Calculated properties

| formula | space group | case | functional | remark | result |
|---|---|---|---|---|---|
| V₄O₇ (tetravanadium heptoxide) | P1̄, no. 2 | start: HSE06 | spin-polarised G0W0 from HSE06 (with PBEsol+U's spin-orbit coupling added) | - | Eg (HSE06+G0W0+SOC) 1.02 eV; exchange splitting of the conduction band minimum from G0W0 on top of HSE06 including spin-orbit coupling 0.51 eV; E(lowest empty d) − E_CBM (G₀W₀/HSE06 + SOC) 0.00 eV |
| Pb2MgO3 | Pnma | - | DFT-r2SCAN | - | theoretical band gap Eg 2.21 eV |
| weberite-type Ba₂O₇U₂ | - | - | Meep, on r²SCAN with the gap of HSE06 | - | ER of the wire-grid polarizer (WGP) at 193 nm 17.1 dB; wire-grid polarizer transmittance at 193 nm 30 % |
| MgSSeZn | P3m1, no. 156 | - | r²SCAN+rVV10 | - | density 3.69 g/cm^3; decomposition energy ΔEd (compound minus competing phases) 39 meV/atom; cohesive energy 3.54 eV atom⁻¹ |
| half-Heusler CoGeNb | - | - | DFT-r2SCAN | - | ε∞ 20.47; min. optical phonon freq. (Γ point) 233 cm-1; highest zone-centre phonon wavenumber with the longitudinal-optical (LO) correction 349 cm-1; mean wavenumber of the polar vibrational modes 280 cm-1 |
| Ba2Cu3O5 | Cmmm | - | r²SCAN+U with independent particles and r²SCAN+U's gap, at long wavelengths | - | independent-particle birefringence Δn in the long-wavelength limit 0.890; static refractive index in the independent-particle approximation 2.53 |
| (111̄) Ag₂MnO₄Zn surface | P2/m, no. 10 | - | r²SCAN+U | - | surface energy per unit area 0.81 J/m² |
| tetragonal gadolinium molybdate | - | - | DFT-r2SCAN | - | maximum longitudinal piezoelectric coefficient d33 2.0 pC/N; piezoelectric coefficient e33 along the direction of its maximum 0.10 C/m2; maximum effective transverse piezoelectric coefficient e31,f 0.16 C/m2; hydrostatic charge constant (dh) 0.0 pC/N; highest piezoelectric charge constant in shear 5.2 pC/N |
| In₃Mg₂Y | Cmmm, no. 65 | - | DFT-r2SCAN | - | density 5.67 g/cm^3; decomposition energy ΔEd (compound minus competing phases) 15 meV/atom; cohesive energy 2.83 eV atom⁻¹; N(EF) 0.37 per eV per atom |
| Sc2ZrN3 | Immm | (103) surface | DFT-PBEsol | - | surface energy per unit area 1.47 J/m² |
| (110) Ga₂S₂Te surface | Cc, no. 9 | - | r²SCAN+rVV10 | may be polar | surface energy per unit area 0.54 J/m² |
| MgO₈Zn₇ | Cm, no. 8 | - | DFT-r2SCAN | - | mean atomic volume 11.8 Å³ per atom |
| MgCd3S4 | P-43m | - | DFT-HSE06 | - | theoretical min. direct gap 2.70 eV |
| GeO₄Sn | Cmmm, no. 65 | - | a thermal average over PBEsol's bands (fitted to HSE06's) | - | n-type conductivity effective mass from HSE06 bands 0.240 m0 |
| ScAg3 | Pmmn | - | DFT-r2SCAN | - | plasma frequency anisotropy ωp,mid/ωp,max along the principal axes 0.91; flat-surface solar absorptance 40 %; visible light transmittance of a film 10 nm thick 36 %; localised surface plasmon Q factor (−ε1/ε2) for 633 nm light 0.33; optical reflectance for 633 nm light 58 %; 633 nm reflectivity contrast between light polarizations 13 points |
| Sr₃Ga₃TaSi₂O₁₄ (strontium tantalum gallium silicate) | P321, no. 150 | - | Boltzmann equation in r²SCAN | - | wave-like tunneling fraction of the lattice thermal conductivity at 300 K from the Boltzmann transport equation with r2SCAN 26.17 %; anisotropy factor κ_lat(max)/κ_lat(min) at T = 300 K from the BTE with the r2SCAN meta-GGA 1.66; r2SCAN phonon thermal conductivity κph in the direction of poorest heat conduction at 300 K 1.44 W m-1 K-1; average phonon linewidth-to-frequency ratio at 300 K from the Boltzmann transport equation with r2SCAN 2.88 %; average lattice thermal conductivity at 300 K from the Boltzmann transport equation with r2SCAN 1.76 W m-1 K-1 |